## bare Si(100), with buckled dimers (p(2×2)), F atom (bonded to Ta; F-Ta 1.88 Å; one of 3 alike) of intact adsorbed TaF5, coverage 0.85 per nm²
HSE06 ΔSCF on r2SCAN+rVV10 geometries results
remark: not checked against measurements; partly dissociated, with a bond stretched by over 18%; less sure, as electrons probably drifted into a level that the hole pulls down
F 1s core-electron binding-energy shift relative to molecular TaF5 in the gas phase, F bound to Ta, mean over 5 atoms: -2.60 eV

## Ta2Si (ditantalum silicide) (space group I4/mcm, No. 140), free-standing 1.17 nm thick (101) film, 18 atomic layers, both faces Ta-terminated and cut 0.34 Å above the next Si layer, 300 K, current along [1-1-1]
PBEsol + non-self-consistent spin-orbit coupling on rescaled r2SCAN geometries results
remark: not checked against measurements
ballistic conductance per unit width at E − E_F = -0.2 eV: 3.85 G₀/nm
ballistic conductance per unit width at E − E_F = -0.1 eV: 3.29 G₀/nm
ballistic conductance per unit width at E − E_F = +0.1 eV: 3.81 G₀/nm
ballistic conductance per unit width at E − E_F = +0.2 eV: 3.88 G₀/nm

## acid dissociation [Mn(C5H7O2)(H2O)4]⁺(aq) ⇌ [Mn(C5H7O2)(OH)(H2O)2](aq) + H2O + H⁺(aq), ligand, in any protonation state: acetylacetonate
ωB97M-V/SMD//B3LYP-D4 with no outer waters and a literature proton hydration energy results
remark: this method missed its lab check; the method's mean absolute error on like measurements is 4.1 log units
acidity constant pK_a at 25 °C: 11.0
Δ_rG° at 25 °C: 62.6 kJ mol⁻¹

## low-density amorphous InGaZnO4 (4.75 g/cm³), O atom (neighbours Ga at 1.82 Å (which has 4 O), Ga at 1.83 Å (4 O); 3.11 Å from the defect) at an O vacancy (charge 0; the missing O was bonded to 2 In, 1 Ga and 1 Zn; nearest metals Ga at 2.0 Å, Zn at 2.5 Å, In at 2.6 Å, In at 2.9 Å and Zn at 3.3 Å)
LAK with a full core hole on r2SCAN geometries results
remark: such values missed their lab check; a learned potential made the glass
defect-induced shift of the same atom's O K-edge onset: -0.76 eV
O K-edge absorption centroid shift relative to the same atom without the defect: 0.01 eV

## C diffusion along the [1-100] symmetric tilt boundary with a (11-24) boundary plane in hcp Ru
RPBE results
remark: the same calculation in r2SCAN missed its lab check
energy change on segregation from the lowest-energy site in bulk Ru (negative if energetically favourable): -1.26 eV

## polar orthorhombic (Pca21) HfO2 with Lu on 6.25% of the cation sites and compensating vacancies on 1.56% of the O sites, clamped to the polar phase's (111) plane at -2% biaxial strain, in its own lowest orientation, one quasi-random Hf30Lu2O63 cell
DFT-LDA results
remark: not checked against measurements
shortest cell edge in the pseudocubic setting: 4.961 Å
intermediate axis length of the pseudocubic unit cell: 4.991 Å
longest pseudocubic axis: 5.141 Å

## amorphous InGaZnO_x (In/Ga/Zn molar ratio 3/2/1), O atom (bonded to 3 In and 1 Ga; 2.69 Å from the defect) at an O vacancy holding one H (charge -1; as H on metal; the missing O was bonded to 2 In and 1 Ga; nearest metals In at 1.9 Å, In at 2.1 Å, Ga at 2.4 Å, Ga at 3.3 Å and Ga at 3.4 Å)
r2SCAN meta-GGA results
remark: not checked against measurements; a learned potential made the glass; it may ionize in a larger cell; metals trap two of the electrons, and in HSE06 such forms are almost never as stable as charge +1; without the cell's charged background, about 0.2 eV higher per unit of positive charge; with the core hole its sign may differ
initial-state O 1s core-level shift (CLS) from the mean O binding energy in the defect-free film: -0.32 eV
defect-induced initial-state shift in the O 1s binding energy of the same atom: -0.08 eV

## orthorhombic MgZnO2 (Pmc2₁) doped with Nb at 3.12% of the Zn sites, i.e. 6.6×10²⁰ Nb per cm³, ordered alloy, periodic array of neutral dopants, at the undoped r2SCAN lattice, no spin-orbit coupling
TASK on r2SCAN geometries results
remark: not checked against measurements
calculated centre of gravity of the majority-spin impurity band in the band gap above the top of the valence band: 3.15 eV
calculated lowest energy of the dopant-induced majority-spin band in the gap, referenced to the top of the valence band: 3.14 eV
calculated height of the majority-spin in-gap dopant band top above the VB edge: 3.16 eV
proportion of majority-spin in-gap impurity band states occupied by electrons: 100 %
Nb site-projected character of the majority-spin impurity band (IB) within the bandgap: 81 %
weight of the majority-spin in-gap impurity band on the neighbors of Nb: 15 %

## clean α-quartz SiO2(0001) with its dangling bonds closed by Si-O-Si linkages, reaction NH3 → NH2* + H* (dissociative adsorption), 1.44 nm² cell
rev-vdW-DF2//r2SCAN+rVV10 results
remark: r2SCAN+rVV10 missed its lab check on barriers; another bond may react more easily; may be largely strain; the saddle may be that of another motion
highest minimum-to-saddle barrier: 2.22 eV
ΔE‡ relative to separated reactants: 2.01 eV
reverse barrier, largest rise from a minimum to a saddle: 0.39 eV
overall barrier height, max(E_j − E_i) over all states i and later states j: 2.22 eV

## amorphous La2Si2O7, reaction La-O + CH3OH → La-OCH3 + H-O of one molecule with one La-O bond, at one 2.36 Å bond picked for a low transition state, with the attacked La bonded to 6 O, and the leaving O to 1 Si and 2 La at angles of 101° and 165° to the bond
transition-state theory on r2SCAN+rVV10 results
remark: not checked against measurements; a learned potential made the glass; other bonds change too; no tunnelling or back reaction
log10 of the attempt frequency in s⁻¹ at 25 °C, including the zero-point energy factor: 13.4
log10 of the attempt frequency in s⁻¹ at 400 °C, including the zero-point energy factor: 12.8
log10 of the attempt frequency in s⁻¹ at 900 °C, including the zero-point energy factor: 12.7

## BN (space group F-43m), C on N's site next to a vacancy of B, charge -2, C3v symmetry
PBEsol at r2SCAN's lattice results
mean C–B distance (defect C to 3 B neighbours): 1.556 Å

## substitutional Ti (for Ni) at the NiAl(110)‖BLG coincidence interface, one solute atom per 1.04 nm², matched at 9:20 surface cells, rotated by 30°, graphene strained by 0.8% and -1.2%
r2SCAN+rVV10 results
remark: the same calculation in r2SCAN missed its lab check; an idealized interface, with no sites tried inside the graphene
segregation-induced change in the ideal work of separation per solute atom left on the graphene side (Rice-Wang, negative = embrittling): 4.08 eV
per-area change in the work of separation for a solute on the graphene fracture surface: 0.63 J/m^2

## intermediate formed when Pt(CH2CHCH2)2 undergoes gas-phase ligand exchange with BH3 to yield PtH(CH2CHCH2) and BH2CH2CHCH2, singlet, with both the old and the new bonds
ωB97X-D3(BJ) results
S − ΣS(free reactants) at 298 K, 1 bar: -143.0 J/(mol K)
platinum–boron interatomic distance for the additional bond joining the reactants: 2.41 Å
order of the additional platinum-boron bond between the two reacting species from Mayer analysis: 0.23
net Hirshfeld charge on the first reactant moiety: 0.30 e

## IrSi (iridium monosilicide) (space group Pnma, No. 62), vacancy-assisted Au migration, on Si's site, paired with a vacancy of Si, axes b < a < c
optB86b-vdW on r2SCAN geometries results
remark: not checked against measurements; activation energies built on it missed their lab check
diffusion barrier along [010]: 1.03 eV
upper bound on the migration barrier for three-dimensional diffusion: 2.01 eV
E_saddle,max (solute hops) − E_min (solute–vacancy pair): 0.29 eV

## Al(C2H5)3* → Al(C2H5)2* + C2H5* over Al-terminated θ-phase CuAl2(001), hfac precoverage 2.2 nm⁻², 1.83 nm² cell, hfac: hexafluoroacetylacetonate
RPBE//rev-vdW-DF2 results
remark: the barrier may be too high, as the path starts above the reactants' lowest state; the surface itself rearranges; counts from the reactant's rearranged layer; the top may be too high, as its layer is in a higher form than the reactant's; the search may have missed a lower arrangement of the layer; any barrier to entering the layer is left out; only an estimate, as no saddle converged
apparent activation barrier, referenced to the gas-phase reactant: 0.89 eV

## PtSSe(Se-Pt-S)/PtS2, halfway between AbC AcB and AbC BaC, PtSSe on top and its atoms listed from the bottom, sites lettered from the bottom, anions in capitals, strained to a common lattice
DFT-LDA results
remark: not checked against measurements
total energy relative to the AbC AcB stacking: 40.16 meV per unit cell
interlayer distance between facing atomic planes: 2.860 Å
out-of-plane potential difference (top minus bottom, in vacuum): -487.2 mV